DFT results

crystal, system, theory, remark, energy of the doublet relative to the quartet [kJ/mol]
gaseous Co(SiCl3)Cl, -, PW6B95-D3(BJ)//ωB97X-D3(BJ), a ground state's spin is unsure, 19.3
gaseous Co(acac)(OOH), acac: acetylacetonate, PW6B95-D3(BJ)//ωB97X-D3(BJ), -, 29.0